Calculated properties

p(2×2)-reconstructed clean Si(100) with buckled dimers, one impact of a neutral 25 eV Ne atom, incident along the normal, on a line that passes 1.79 Å from Si at the top and 0.84 Å from Si 1.4 Å below the top, slab at 0 K by RPBE on r²SCAN geometries (remark: not checked against measurements; one trajectory, not a mean; too near zero to tell its sign) -> net energy change of the relaxed slab plus any departed species at rest, relative to the pristine slab and the free projectile 0.35 eV
amorphous SiO₂ with a free OH surface concentration of 1.4 × 10¹⁴ cm⁻², one impact of a neutral 50 eV Ar atom, incident at 75° from the normal, on a line that passes 1.09 Å from O 0.7 Å below the top and 0.87 Å from Si 1.7 Å below the top, slab at 0 K by PBEsol on r²SCAN geometries (remark: not checked against measurements; one trajectory, not a mean; a learned potential made the glass) -> net energy change of the relaxed slab plus any departed species at rest, relative to the pristine slab and the free projectile 2.14 eV